When tetragonal Pd2Be in I4/mmm, no. 139 is calculated with r2SCAN+SOC + Boltzmann transport (remark: the same calculation in r2SCAN missed its lab check), the electron mean free path at 295 K, as ρλ over the phonon-limited resistivity (along a) is 29.4 nm, the electron mean free path at 295 K, as ρλ over the phonon-limited resistivity (along c) is 20.8 nm, the current-weighted electron mean free path at 295 K (along a) is 32.0 nm and the current-weighted electron mean free path at 295 K (along c) is 22.5 nm.
We ran r2SCAN on HSE06 geometries on C on Si's site next to C on Si's site in β-Si3N4 in P63/m (charge -1, spin 1/2, about C1 symmetry) (remark: this charge is never the stable one) and found that its net spin on all the C atoms is 0.69 electrons, its net spin on all the N atoms is 0.19 electrons and its net spin on all the Si atoms is 0.12 electrons.
We ran HSE06 + Boltzmann transport with a constant mean free path on orthorhombic Ba7Al4Ge9 in Fmm2, no. 42 (relaxed using the r2SCAN functional, c the shortest axis and b the longest) (remark: the same calculation in r2SCAN missed its lab check; so anisotropic that a polycrystal's value can lie far from the mean) and found that its apparent carrier density from the size of the mean Hall coefficient at 295 K is 0.878 ×10²² cm⁻³ and its Hall mobility at 295 K per nm of mean free path is 1.13 cm²/(V s).
When Ag/1H-MoSe2 monolayer with one upper-face Se monovacancy (one Ag atom, no substrate) (at the top of the penetration barrier) is calculated with r2SCAN+rVV10, the deformation energy of the sheet is 4.65 eV.
When COH* ⟶ CO* + H* at the Ni-terminated (100) facet of δ-phase Ni2Si (lattice constants b < a < c) is calculated with RPBE//rev-vdW-DF2 (remark: not checked against measurements), the reaction energy (each species adsorbed separately) is -1.72 eV.
When wurtzite GaN with Ca on 12.5% of the cation sites and Hf on 12.5% of the cation sites (stress-free, one quasi-random Ga36Ca6Hf6N48 cell, single domain) is calculated with DFT-HSE06 (remark: not checked against measurements), the piezoelectric constant e33 is 1.31 C/m², the piezoelectric constant e31 is -0.45 C/m², the piezoelectric constant e15 is -0.25 C/m² and the piezoelectric constant e31,f of a clamped film is -1.02 C/m².
When gaseous CoCp(N2) (name: (cyclopentadienyl)(dinitrogen)cobalt) is calculated with ωB97M-V//ωB97X-D3(BJ), the Co 3d share of the orbital emptied by vertical ionization is 94 %, the C 2p share of the orbital emptied by vertical ionization is 4 % and the root-mean-square radius of the orbital emptied by vertical ionization is 0.9 Å.
We ran r2SCAN+rVV10 on a free-standing (110) film of 3 cation layers cut from non-polar orthorhombic (Pbcn) ZrO2 (indexed on a 5.0 × 5.6 × 5.2 Å cell, bare) (remark: not checked against measurements; the Pbcn crystal isn't quite a minimum; it may have no barrier to the lower form; only metastable; the k-mesh can miss a band edge) and found that its electron affinity (from the bulk band edge, mean of both faces) is 1.58 eV.
We ran ωB97M-V/SMD//B3LYP-D4 on the aqueous reaction Si(OH)3(CH2CH3) + H2O → CH3(CH3) + Si(OH)4 (undissociated molecules at 1 mol/L in pure water, no explicit solvent) (remark: checked against only a few measurements) and found that its Gibbs energy of reaction at 25 °C is -106.8 kJ/mol and its electronic energy of reaction is -96.1 kJ/mol.
We ran transition-state theory on optB88-vdW//r2SCAN+rVV10 on the reaction Ru(tmm)(CO)3 → C7H5O3Ru* + H* (by C-H scission; Ru(tmm)(CO)3 = tricarbonyl(trimethylenemethane)ruthenium) at a full inhibitor layer of methanethiol (bound by MeSH → CH3S* + ½ H2; 6.3 per nm²), less one molecule per cell, on bare Ru(0001) (1.57 nm² cell, gas at 10 Pa) (remark: not checked against measurements; an unconfirmed saddle; the inhibitors move aside, over an unknown barrier; with estimated vibrations) and found that its Arrhenius activation energy of the reaction from the adsorbed state (250 °C) is 0.95 eV, its log10 of the rate constant of the reaction from the adsorbed state in s⁻¹ (250 °C) is 3.3 and its log10 of the reaction probability per collision (250 °C) is -8.7.
We ran ωB97M(2) with measured sublimation enthalpies on the reaction Mo(acac)3(g) + 15/4 CH3OH(g) → Mo(s) + 39/4 CO(g) + 9 CH4(g) (acac: acetylacetonate) (remark: the same calculation in ωB97M-V missed its lab check) and found that its reaction enthalpy at 298 K is 2.03 eV.
We ran r2SCAN with semicore states on an O atom (bonded to 1 In, 2 Ga and 1 Zn at 1.95 to 2.23 Å) in a-InGaZnO4 (cooling rate 270 K/ps) (non-defective cell, melt-quench realization 4) (remark: such values missed their lab check; a learned potential made the glass) and found that its quadrupole coupling C_Q of ¹⁷O is -1.44 MHz.
We ran r2SCAN+rVV10 on Hf0.5Zr0.5O2 in the antipolar Pbca structure with a cation-site Si doping level of 9.38% (0 GPa, Zr15Hf14Si3O64 quasirandom supercell, single configuration) (remark: not checked against measurements) and found that its shortest edge of the pseudocubic cell is 4.988 Å, its middle edge of the pseudocubic cell is 5.073 Å and its longest edge of the pseudocubic cell is 5.182 Å.
When a Fe monomer on Ag(111) is calculated with RPBE (remark: the same calculation in r2SCAN+rVV10 missed its lab check on metal adatoms), the adsorption energy from the free atom (negative if bound) is -1.798 eV.
When an O atom (bonded to 1 In, 1 Ga and 1 Zn; to 1 In, 1 Ga and 2 Zn without the defect; 2.38 Å from the defect) at interstitial H (charge -1; as H on metal; nearest metals Ga at 1.5 Å, Ga at 1.9 Å, Ga at 3.1 Å, Ga at 3.6 Å and In at 3.8 Å) in amorphous In-Ga-Zn oxide (In:Ga:Zn = 2:3:1) is calculated with LAK on r2SCAN geometries (remark: such values missed their lab check; a learned potential made the glass; usually not the lowest form at this charge; includes a lasting rearrangement of the glass), the quadrupole coupling C_Q of ¹⁷O is 5.84 MHz.
When gaseous InCl(AsH3) (name: (arsine)chloroindium) is calculated with ωB97M-V without VV10//ωB97X-D3(BJ), the dipole moment is 3.25 D.
We ran DFT-r2SCAN on La:Hf0.5Zr0.5O2 in the antipolar Pbca phase, 12.5 cation% La, with compensating V_O on 3.12% of O sites (0 GPa, Hf14Zr14La4O62 quasirandom supercell, single configuration) (remark: not checked against measurements) and found that its shortest edge of the pseudocubic cell is 5.093 Å, its middle edge of the pseudocubic cell is 5.175 Å and its longest edge of the pseudocubic cell is 5.305 Å.
We ran rev-vdW-DF2//r2SCAN+rVV10 on the reaction Si2H6(g) → Si2H5* + H* (dissociative adsorption) at the two atoms of one dimer (bare Si and bare Si) on clean Si0.5Ge0.5(001)-(2×1) surface (A = 2.46 nm² per surface cell) (remark: r2SCAN+rVV10 missed its lab check on barriers; one random arrangement of the alloy) and found that its activation barrier (from the adsorbed state) is 0.34 eV, its transition-state energy (relative to the separated reactants) is -0.23 eV, its reverse barrier is 1.93 eV and its overall barrier (largest rise from any state to a later one) is 0.34 eV.
We ran rev-vdW-DF2 on the reaction Ru(acac)2(CO)2(g) + Al(CH3)3(g) → RuAl(s) + 1/2 CH3CHCHC(CH3)O(g) + 3 CH3CCH(g) + 3/2 HCHO(g) + 2 CO(g) + 2 H2O(g) (acac: acetylacetonate) (remark: this method missed its lab check, putting depositions too far uphill) and found that its electronic reaction energy is 8.53 eV, its reaction free energy with each gas at 1 bar (200 °C) is 2.92 eV, its reaction free energy with each gas at 1 bar (300 °C) is 1.86 eV and its reaction free energy with each gas at 1 bar (400 °C) is 0.81 eV.
We ran transition-state theory on optB88-vdW//r2SCAN+rVV10 on the reaction benzaldehyde → benzaldehyde* (bound by its C and its O) on amorphous Al2O3 surface with an OH density of 7.2 nm⁻² (in-plane cell area 1.11 nm², pressure of the gas 10 Pa) (remark: r2SCAN+rVV10 missed its lab check on sticking probabilities; one patch of a glass that a learned potential made; the product can fall back, so it assumes a further step that takes 1 s; the product is barely a minimum; the slab has a lower form; with estimated vibrations) and found that its log10 of the net rate per site in s⁻¹, ignoring competing reactions (150 °C) is -15.2, its log10 of the net rate per site in s⁻¹, ignoring competing reactions (250 °C) is -14.7, its log10 of the net rate per site in s⁻¹, ignoring competing reactions (350 °C) is -14.8 and its log10 of the net rate per site in s⁻¹, ignoring competing reactions (450 °C) is -14.9.
We ran B2GP-PLYP-D3(BJ)//ωB97X-D3(BJ) on the gas-phase dissociative ionization e⁻ + HfCl3(Me-amd) → HfCl3 + Me-amd⁺ (rearranged) + 2 e⁻ (Me-amd: N,N'-dimethylacetamidinato) (remark: not checked against measurements) and found that its thermochemical threshold energy at 0 K is 13.53 eV.
When cobalt diffusion by exchange with a vacancy in cubic titanium nitride (TiN) in Fm-3m, no. 225 (replacing nitrogen, with a nitrogen-site vacancy as its partner) is calculated with RPBE on r2SCAN geometries (remark: the same calculation in r2SCAN missed its lab check), the activation energy of diffusion at a fixed vacancy concentration is 2.26 eV.
We ran DFT-HSE06 on interstitial arsenic (As_i) in monoclinic boron carbide (B4C) in Cm, no. 8 (μi = μi(pure element) for every species) (remark: a lower state may be missing; the guest may have taken a host atom's site; not checked against measurements) and found that its formation energy with Fermi level at valence band top (charge +3) is 6.06 eV and its formation energy with Fermi level at valence band top (charge +1) is 6.54 eV.
When an O atom (bonded to 1 Ga at 1.80 Å, 1 Zn at 1.95 Å and 1 In at 2.14 Å; 3.0 Å from the defect's centre; 1.7 Å into the amorphous In3GaZn2O8 from the interface) at an O vacancy with added F (charge +1; 0.6 Å into the amorphous In3GaZn2O8 from the interface) in a stack of amorphous HfO2 on amorphous In3GaZn2O8 is calculated with r2SCAN ΔSCF on HSE06 geometries (remark: atoms' shifts narrowly missed their lab check; one small model of the interface; includes a wider rearrangement of the stack), the core-level O 1s binding-energy shift (relative to the mean line inside the amorphous In3GaZn2O8 without the defect) is 0.33 eV.